First-principles data

According to r2SCAN+rVV10, monoclinic Na₂BiSbSe₄ (space group P2/m, No. 10) has a volume of 25.9 Å³ per atom.
According to r2SCAN, orthorhombic Ru₄GaAl₄Ge (space group Amm2, No. 38) has an energy of formation of -0.63 eV per atom.
According to r2SCAN+rVV10, trigonal CsAu₃S₂ (space group P-3m1, No. 164) has an energy of formation of -0.52 eV per atom.
At the r2SCAN level, tetragonal Co₅Si (space group P4/mmm, No. 123) shows a net moment of 1.23 μB per atom.
At the derived from HSE06, and from the study of a defect (r2SCAN, against HSE06's band edges) level, an interstitial hydrogen atom (Hᵢ) in monoclinic tristrontium tellurate (Sr₃TeO₆) (space group P2₁/c, No. 14) shows a formation energy of H⁺ at hydrogen's donor level of 2.22 eV.
At the r2SCAN level, orthorhombic TaWSi₃P (space group Amm2, No. 38) shows a net moment of 0.00 μB per atom.
According to r2SCAN+rVV10, orthorhombic CaMg₂Cd₆ (space group Immm, No. 71) has a shear modulus of 27 GPa and a Young's modulus of 67 GPa.
At the r2SCAN+rVV10 level, monoclinic K₃ScBr₆ (space group P2₁/c, No. 14) shows a volume of 32.9 Å³ per atom.
At the HSE06 level, orthorhombic CaCd₃S₄ (space group Pmn2₁, No. 31) shows a calculated least direct gap of 2.82 eV and a calculated band gap with spin-orbit coupling of 2.81 eV.
At the r2SCAN+rVV10 level, tetragonal KLiAgSbSe₄ (space group I-4, No. 82) shows a bulk modulus of 28 GPa.
At the r2SCAN+rVV10 level, monoclinic zinc metaborate (ZnB₂O₄) (space group Pc, No. 7) shows a volume of 8.3 Å³ per atom.
According to r2SCAN, orthorhombic La₂SiO₂N₂ (space group Pnma, No. 62) has a calculated least direct gap of 2.93 eV.
According to LDA, cubic ZrAuIn (space group F-43m, No. 216) has a volume of 21.5 Å³ per atom.
According to r2SCAN, hexagonal CeNiZn (space group P-62m, No. 189) has a largest atomic moment of 0.37 μB, a magnetisation of 0.09 T, a size of the spin polarisation at Fermi level of 20 % and a lead of parallel spins over the best other order of 4 meV per magnetic atom.
At the r2SCAN level, hexagonal InZr₄N₃ (10-12) (space group P6₃/mmc, No. 194) shows a surface energy of 1.94 J/m².
According to r2SCAN+rVV10, rhombohedral Sc₃CNCl₂ (space group R3m, No. 160) has a barrier to sliding of 1.00 meV/Å².